Computed values

CrTiO4 in P21/c by r²SCAN+U => formation energy per atom -2.64 eV/atom